Calculated properties

According to LDA, the point defect Al_Cd in CdMgS2 [#166] (sublattice concentration 1/7) (remark: doubtful: it includes the strain energy of another functional's geometry) has a substitution energy E_sub of -0.47 eV.
At the PBEsol level, Li2AuAlAs2 [R3m] shows a density of states within about 0.4 eV of the Fermi energy of 0.131 states/eV per atom.